Calculated properties

r2SCAN meta-GGA predicts that a 2D form of CrSBr (in-plane uniaxial ε = +1.2%, ⊥ shortest lattice translation) has a magnetic moment of 1.00 μB per atom. SCAN predicts that Sr$_2$RuTaO$_6$ [P4/mmm] has a magnetic moment of 0.11 μB per atom. PBE+U predicts that ScMnBO$_4$ [Pmc2$_1$] has a magnetic moment of 0.00 μB per atom. DFT (PBE) predicts that IrCo$_3$ [Pm-3m] has a magnetic moment of 1.31 μB per atom.